HSE06 on r2SCAN geometries run on a-In–Ga–Zn–O with cation ratio In:Ga:Zn = 1:1:4, Ga atom (bonded to 4 O at 1.79 to 1.87 Å), quenched structure 1, no defects (remark: such values missed their lab check; a learned potential made the glass) finished: ⁷¹Ga C_Q = -14.3 MHz
LAK on r2SCAN geometries run on low-density a-InGaZnO4 model with ρ = 5.24 g·cm⁻³, Ga atom (bonded to 4 O at 1.83 to 1.89 Å), quenched structure 8, no defects (remark: such values missed their lab check; a learned potential made the glass) finished: ⁷¹Ga C_Q = 15.6 MHz
DFT-r2SCAN run on amorphous In-Ga-Zn oxide (In:Ga:Zn = 2:1:2), Ga atom (bonded to 5 O; 3.49 Å from the defect) at interstitial H (charge -1; as H on metal; nearest metals Ga at 1.6 Å, Ga at 2.1 Å, Zn at 2.9 Å, Ga at 3.2 Å and Ga at 3.2 Å) (remark: such values missed their lab check; a learned potential made the glass; usually not the lowest form at this charge) finished: ⁷¹Ga C_Q = 18.4 MHz, electric-field-gradient (EFG) asymmetry η = 0.11
LAK on r2SCAN geometries run on amorphous In-Ga-Zn oxide (In:Ga:Zn = 3:2:1), Ga atom (bonded to 4 O; 3.84 Å from the defect) at an O vacancy (charge +2; the missing O was bonded to 4 In; nearest metals In at 2.4 Å, In at 2.6 Å, In at 2.6 Å, In at 2.7 Å and Ga at 3.8 Å) (remark: such values missed their lab check; a learned potential made the glass) finished: ⁷¹Ga C_Q = -13.7 MHz
LAK on r2SCAN geometries run on Ga2O3 (amorphous), Ga atom (neighbours O at 1.89, 1.92 and 1.97 Å; H at 1.55 Å; nearest metal Ga at 3.12 Å; 1.55 Å from the defect) at interstitial H (charge -1; as H on metal; nearest metals Ga at 1.6 Å, Ga at 2.4 Å, Ga at 2.6 Å, Ga at 2.9 Å and Ga at 2.9 Å) (remark: such values missed their lab check; a learned potential made the glass; the structure isn't a minimum in HSE06; usually not the lowest form at this charge; the sign means little, as η is near 1) finished: ⁷¹Ga C_Q = 17.0 MHz, electric-field-gradient (EFG) asymmetry η = 0.92
LAK on r2SCAN geometries run on a-In–Ga–Zn–O with cation ratio In:Ga:Zn = 3:1:2, Ga atom (bonded to 5 O; 2.98 Å from the defect) at interstitial H (charge -1; as a hydroxyl; nearest metals Zn at 2.2 Å, In at 2.4 Å, In at 2.6 Å, In at 2.7 Å and Ga at 3.0 Å) (remark: such values missed their lab check; a learned potential made the glass; metals trap two of the electrons, and in HSE06 such forms are almost never as stable as charge +1) finished: ⁷¹Ga C_Q = -22.0 MHz
HSE06 on r2SCAN geometries run on amorphous Ga-Zn oxide (Ga:Zn = 1:1), Ga atom (bonded to 4 O; 2.51 Å from the defect) at an O vacancy holding one H (charge +1; as H on metal; the missing O was bonded to 2 Ga and 2 Zn; nearest metals Ga at 1.8 Å, Zn at 2.0 Å, Ga at 2.5 Å, Zn at 2.7 Å and Zn at 2.9 Å) (remark: such values missed their lab check; a learned potential made the glass) finished: ⁷¹Ga C_Q = 16.9 MHz
LAK on r2SCAN geometries run on amorphous In-Ga oxide (In:Ga = 1:2), Ga atom (bonded to 6 O; 3.91 Å from the defect) at an O vacancy holding one H (charge -1; as H on metal; the missing O was bonded to 1 In and 3 Ga; nearest metals In at 2.0 Å, Ga at 2.1 Å, Ga at 2.2 Å, Ga at 2.4 Å and Ga at 3.2 Å) (remark: such values missed their lab check; a learned potential made the glass; metals trap two of the electrons, and in HSE06 such forms are almost never as stable as charge +1) finished: ⁷¹Ga C_Q = 28.6 MHz
HSE06 on r2SCAN geometries run on a-In–Ga–Zn–O with cation ratio In:Ga:Zn = 1:4:1, Ga atom (bonded to 4 O; 3.77 Å from the defect) (the higher in coupling of 2 such) at an O vacancy holding one H (charge -1; as H on metal; the missing O was bonded to 1 In and 2 Ga; nearest metals Ga at 1.4 Å, In at 1.9 Å, Ga at 2.1 Å, In at 3.4 Å and Ga at 3.5 Å) (remark: such values missed their lab check; a learned potential made the glass; metals trap two of the electrons, and in HSE06 such forms are almost never as stable as charge +1) finished: ⁷¹Ga C_Q = 26.6 MHz
HSE06 on r2SCAN geometries run on a-In–Ga–Zn–O with cation ratio In:Ga:Zn = 2:2:1, Ga atom (with a share of the trapped electrons; neighbours O at 1.92, 1.95 and 2.05 Å; nearest metal In at 2.72 Å; 3.22 Å from the defect) at interstitial H (charge -1; as a hydroxyl; nearest metals Zn at 2.6 Å, In at 2.7 Å, In at 2.8 Å, In at 3.0 Å and Ga at 3.2 Å) (remark: such values missed their lab check; a learned potential made the glass; metals trap two of the electrons, and in HSE06 such forms are almost never as stable as charge +1; includes a lasting rearrangement of the glass) finished: ⁷¹Ga C_Q = -34.9 MHz, electric-field-gradient (EFG) asymmetry η = 0.37
HSE06 on r2SCAN geometries run on a-In–Ga–Zn–O with cation ratio In:Ga:Zn = 1:2:1, Ga atom (bonded to 4 O; 3.01 Å from the defect) at interstitial H (charge -1; as H on metal; nearest metals Ga at 1.5 Å, Ga at 2.7 Å, In at 2.8 Å, Ga at 3.0 Å and Ga at 3.0 Å) (remark: such values missed their lab check; a learned potential made the glass; usually not the lowest form at this charge; includes a lasting rearrangement of the glass) finished: ⁷¹Ga C_Q = -11.4 MHz
DFT-r2SCAN run on amorphous In-Ga-Zn oxide (In:Ga:Zn = 1:3:2), Ga atom (bonded to 4 O; 3.70 Å from the defect) at an O vacancy holding one H (charge +1; as H on metal; the missing O was bonded to 2 In, 1 Ga and 1 Zn; nearest metals In at 2.1 Å, In at 2.2 Å, Ga at 2.2 Å, Zn at 2.6 Å and Zn at 3.6 Å) (remark: such values missed their lab check; a learned potential made the glass) finished: ⁷¹Ga C_Q = 9.7 MHz, electric-field-gradient (EFG) asymmetry η = 0.21
DFT-r2SCAN run on a-In–Ga–Zn–O with cation ratio In:Ga:Zn = 4:2:3, Ga atom (bonded to 5 O; 2.98 Å from the defect) at an O vacancy holding two H (charge 0; as two H on metals; the missing O was bonded to 3 In; nearest metals In at 2.0 Å, In at 2.2 Å, In at 2.3 Å, Ga at 3.0 Å and Zn at 3.1 Å) (remark: such values missed their lab check; a learned potential made the glass) finished: ⁷¹Ga C_Q = 14.1 MHz, electric-field-gradient (EFG) asymmetry η = 0.35
HSE06 on r2SCAN geometries run on a-In–Ga–Zn–O with cation ratio In:Ga:Zn = 2:1:1, Ga atom (bonded to 4 O; 3.85 Å from the defect) at an O vacancy (charge 0; the missing O was bonded to 3 In and 1 Zn; nearest metals In at 1.8 Å, In at 2.0 Å, Zn at 2.1 Å, In at 2.6 Å and Ga at 3.3 Å) (remark: such values missed their lab check; a learned potential made the glass) finished: ⁷¹Ga C_Q = -14.7 MHz
LAK on r2SCAN geometries run on amorphous InGaO_x (In/Ga = 1/5), Ga atom (bonded to 4 O; 2.97 Å from the defect) at interstitial H (charge -1; as a hydroxyl; nearest metals Ga at 2.4 Å, Ga at 2.4 Å, In at 2.5 Å, In at 2.6 Å and Ga at 3.0 Å) (remark: such values missed their lab check; a learned potential made the glass; metals trap two of the electrons, and in HSE06 such forms are almost never as stable as charge +1) finished: ⁷¹Ga C_Q = 9.7 MHz
LAK on r2SCAN geometries run on amorphous InGaO_x (In/Ga = 1/1), Ga atom (bonded to 4 O; 2.70 Å from the defect) at interstitial H (charge -1; as H on metal; nearest metals Ga at 1.7 Å, In at 2.0 Å, Ga at 2.7 Å, In at 3.3 Å and In at 3.3 Å) (remark: such values missed their lab check; a learned potential made the glass; usually not the lowest form at this charge; the sign means little, as η is near 1) finished: ⁷¹Ga C_Q = 22.3 MHz
LAK on r2SCAN geometries run on amorphous InGaO_x (In/Ga = 3/1), Ga atom (bonded to 4 O; 3.32 Å from the defect) at an O vacancy holding two H (charge +2; as one H on metal and a hydroxyl; the missing O was bonded to 1 In and 2 Ga; nearest metals Ga at 1.7 Å, Ga at 2.2 Å, In at 2.4 Å, In at 3.2 Å and Ga at 3.4 Å) (remark: such values missed their lab check; a learned potential made the glass; includes a lasting rearrangement of the glass) finished: ⁷¹Ga C_Q = 15.4 MHz
DFT-r2SCAN run on a-In–Ga–Zn–O with cation ratio In:Ga:Zn = 1:3:6, Ga atom (neighbours O at 1.89, 1.90, 1.94 and 2.08 Å; H at 1.64 Å; nearest metal Zn at 2.76 Å; 1.64 Å from the defect) at interstitial H (charge -1; as H on metal; nearest metals Ga at 1.6 Å, Zn at 1.9 Å, Ga at 2.5 Å, Zn at 3.2 Å and Zn at 3.5 Å) (remark: such values missed their lab check; a learned potential made the glass; usually not the lowest form at this charge) finished: ⁷¹Ga C_Q = 23.5 MHz, electric-field-gradient (EFG) asymmetry η = 0.63
LAK on r2SCAN geometries run on amorphous GaZnO_x (Ga/Zn = 1/2), Ga atom (bonded to 4 O; 3.10 Å from the defect) at interstitial H (charge -1; as a hydroxyl; nearest metals Ga at 2.4 Å, Zn at 2.5 Å, Zn at 2.5 Å, Zn at 2.6 Å and Zn at 3.0 Å) (remark: such values missed their lab check; a learned potential made the glass; it may ionize in a larger cell; metals trap two of the electrons, and in HSE06 such forms are almost never as stable as charge +1) finished: ⁷¹Ga C_Q = 20.6 MHz
HSE06 on r2SCAN geometries run on a-In–Ga–Zn–O with cation ratio In:Ga:Zn = 1:1:2, Ga atom (bonded to 4 O; 3.84 Å from the defect) at interstitial H (charge +1; as a hydroxyl; nearest metals Ga at 2.4 Å, Zn at 2.6 Å, Zn at 2.8 Å, Ga at 2.8 Å and In at 3.0 Å) (remark: such values missed their lab check; a learned potential made the glass; the sign means little, as η is near 1) finished: ⁷¹Ga C_Q = 19.0 MHz
HSE06 on r2SCAN geometries run on a-In–Ga–Zn–O with cation ratio In:Ga:Zn = 2:3:1, Ga atom (bonded to 4 O; 3.37 Å from the defect) at an O vacancy holding one H (charge -1; as H on metal; the missing O was bonded to 1 In and 2 Ga; nearest metals Ga at 2.0 Å, In at 2.1 Å, Ga at 2.2 Å, Ga at 2.6 Å and Ga at 3.4 Å) (remark: such values missed their lab check; a learned potential made the glass; it may ionize in a larger cell; metals trap two of the electrons, and in HSE06 such forms are almost never as stable as charge +1) finished: ⁷¹Ga C_Q = -9.5 MHz